a shorted capacitor of wurtzite Al0.67Sc0.33N (0001) between Al(111) electrodes, 8 cation planes thick, ordered alloy with zigzag chains of the rarer cation, fcc Al strained to fit the film, abrupt single-domain model; PBEsol in Quantum ESPRESSO on r²SCAN+rVV10 geometries (remark: not checked against measurements; an electrode reconstructed); Ez in the film (+z along the out-of-plane polarization): 0.8 MV/cm